| Crystal | Space group | Theory | Result |
|---|---|---|---|
| Mn9Te8 | P1 | r2SCAN+rVV10 | average Mn Bader charge 0.79 e; average Te Bader charge -0.88 e |
| Hf3NbZn2 | P4/mmm | r2SCAN | nearest-neighbour Hf–Zn distance 2.88 Å; nearest-neighbour Hf–Nb distance 2.91 Å |
| Ga2Ni3Zr | P6_3/mmc | r2SCAN | absorption cross section per unit volume of a small sphere in water from 400 to 700 nm 15 μm²/μm³; absorption cross section per unit volume of a small sphere in water from 700 to 1350 nm 6.8 μm²/μm³ |
| CeLi2I6 | P-31m | HSE06 | theoretical direct band gap 1.89 eV; theoretical E_gap with SO coupling 1.59 eV; theoretical direct band gap with SOC 1.64 eV |
| V4O7F5 | P1 | HSE06 | theoretical E_gap 2.5 eV |
| MoCrO4Cl | C2/m | r2SCAN+U | CBM effective mass 7.40 mₑ |
| ZnAuPtMn | I-4m2 | r2SCAN | theoretical E_gap with SO coupling 0.00 eV |
| InMgCa | I4/mmm | r2SCAN | CIELAB lightness L* 82; CIELAB a* -4; CIE 1976 b* coordinate 2; chroma in the CIE L*a*b* colour space 4 |